Computed values

We ran transition-state theory on r²SCAN+rVV10 on Ge2H6 adsorbed on a-Si₃N₄ slab terminated by NH₂ (4.3 nm⁻²) and NH (4.3 nm⁻²) (supercell area of 1.16 nm²) (remark: not checked against measurements; one patch of a glass that a learned potential made; the slab has a lower form) and found that its Arrhenius parameter E_a of molecular desorption at 250 °C is 0.39 eV, its log10 of the pre-exponential factor for molecular desorption in s⁻¹ at 250 °C is 16.0, its log10(k_des/s⁻¹) for molecular desorption at 150 °C is 11.4, its log10(k_des/s⁻¹) for molecular desorption at 250 °C is 12.3 and its log10(k_des/s⁻¹) for molecular desorption at 350 °C is 12.9. When a surface Ga atom (bonded to 3 As, and to O of the adsorbate; 0.5 Å below the adsorbate-free surface's top heavy atom) beside intact adsorbed acetic acid on bare GaAs (110) substrate (surface concentration Γ = 0.74 nm⁻²) is calculated with PBEsol ΔSCF on r²SCAN+rVV10 geometries (remark: its lab check passed, but had no case like this), the Ga 2p3/2 binding energy shift relative to the substrate peak is 0.18 eV. When the band of the O-H stretch of hydrogen-bonded OH bonded to Si (the 2nd highest in wavenumber of 3 such; one mode per cell) at the reacting site after the step O-H* + Si(nPr)(OMe)3 → O-Si(nPr)(OMe)2* + MeOH on α-cristobalite SiO2(101) with 4.9 single silanols per nm² (1.6 nm² cell) is calculated with rev-vdW-DF2 (remark: the product may have lower forms), the mean bond distance of the stretching bonds is 0.985 Å. When the ligand transfer O* + BF3 → O-BF2* + F*, which hands F to a top Hf atom (originally bonded to 6 O) on pristine monoclinic HfO₂(1̄11) (cell area 1.31 nm²) is calculated with HSE06-D3(BJ)//r²SCAN+rVV10 (remark: not checked against measurements; a higher saddle may lie on the way; the saddle covers only a later part of the step; the saddle covers only part of the step), the energy barrier for the back reaction is 0.03 eV.